TASK predicts that V_O with added H near the a-Hf0.5Zr0.5O2/a-SiO2 interface (0.3 Å deep in a-Hf0.5Zr0.5O2, measured from interface 1) (remark: one site in one model; a metastable level in HSE06; the passivant doesn't stay bonded at the defect; includes a wider rearrangement of the stack; the same calculation in HSE06 missed its lab check) has a transition level above valence band of amorphous Hf0.5Zr0.5O2 (+3/+2) of 4.60 eV.